- slab model of the monoclinic Hf0.5Zr0.5O2 (-111) surface (P21/c, free-standing, 6 cation layers), Hf and Zr in alternate planes, with 2 H2O taken up on each face, doped with 1 Ge for Hf per 44 Å² cell, dopants in the middle layers: PBEsol on r2SCAN+rVV10 geometries (remark: not checked against measurements) Ge doping energy ΔE with uptake of GeO2 (rutile) and release of HfO2 (monoclinic) 1.008 eV per Ge